crystal & symmetry & theory & remark & maximum zone-center phonon frequency (no LO-TO splitting) [1/cm] \\
\hline
BaAlIn2Ge & Imm2 & PET-OMat-S (machine-learned potential) & without LO-TO splitting & 194 \\